[DD-RSH-CAM] tetragonal Mg2CdZnS4 (I-42m), S-site vacancy (VS): (0/2+) defect level above the top of the valence band = 2.41 eV, (0/2+) defect level below the bottom of the conduction band = 1.90 eV, (1−/0) defect level above the top of the valence band = 4.29 eV, (1−/0) defect level below the bottom of the conduction band = 0.02 eV
[r²SCAN with HSE06 band edges] cubic TbPtSb (F-43m), H in an interstitial position (H_i), at the allowed chemical potentials that minimize its formation energy: defect formation enthalpy with the Fermi energy at midgap = 1.63 eV
[r²SCAN with HSE06 band edges] tetragonal SrMg3SiN4 (I41/a), Li-for-Mg substitution (LiMg), at (0.02, 0.41, 0.56), Wyckoff 16f (remark: further charges may be stable): 0–0 transition energy for electron capture starting from charge state 0 = 3.09 eV, d_FC (electron capture, initial charge state 0) = 0.63 eV, ⟨ħω⟩ (e⁻ capture, initial q = 0) = 68 meV, lower bound on the electron–phonon coupling strength (Huang–Rhys S) for electron capture at defect charge 0 = 9.2, classical ΔE_b for nonradiative electron capture at charge 0 = 2.43 eV, peak emission energy E_em for electron capture at charge 0 (if radiative) = 2.46 eV
[r²SCAN+rVV10 with HSE06 band edges] tetragonal BaAl2Te4 (P4/nbm), Te on the Al site (TeAl), 2d position, fractional coordinates 0.75, 0.25, 0.5: number of unpaired electrons per defect of charge +2 = 1, number of unpaired electrons per defect of charge +1 = 0.00, number of unpaired electrons per defect of charge 0 = 1, number of unpaired electrons per defect of charge -1 = 0.00, number of unpaired electrons per defect of charge -2 = 1
[r²SCAN] (100)-oriented triclinic Sr3Al4O9 surface (P-1), top layer O, then Sr: position of filled surface states above the valence band edge = 0.31 eV, surface LUMO depth below the bulk conduction band minimum = 0.37 eV, direction-averaged surface stress (tensile positive) = 0.5 N/m
[HSE] baddeleyite (zirconia), B-for-O substitution (BO), site multiplicity 4, Wyckoff letter e, coordinates 0.43 0.17 0.66 (remark: further charges may be stable): (1+/3+) defect level above the top of the valence band = 3.68 eV, (1+/3+) defect level below the bottom of the conduction band = 1.58 eV, (1−/1+) defect level above the top of the valence band = 4.48 eV, (1−/1+) defect level below the bottom of the conduction band = 0.78 eV, (3−/1−) defect level above the top of the valence band = 4.72 eV, (3−/1−) defect level below the bottom of the conduction band = 0.54 eV
[r²SCAN with HSE06 band edges] tetragonal MgGa2GeN4 (I-42m), Ge-site vacancy (VGe) (remark: further charges may be stable): number of unpaired electrons per defect of charge +4 = 0.00, number of unpaired electrons per defect of charge +3 = 1, number of unpaired electrons per defect of charge +2 = 0.00, number of unpaired electrons per defect of charge +1 = 1, number of unpaired electrons per defect of charge 0 = 0.00, number of unpaired electrons per defect of charge -1 = 3
[HSE] (001)-oriented monoclinic LiBH4·H2O surface (P21/c), top layer O, then H, from the bulk band edges: EA = 0.58 eV